Computed values

Au₆MgZn₅ (001) surface (Immm, No. 71), film thickness 19.7 Å by r²SCAN+SOC → WF 4.9 eV
Au₂SnSr₃ (110) surface (P4/mmm, No. 123), film thickness 10.7 Å by r²SCAN → WF 2.8 eV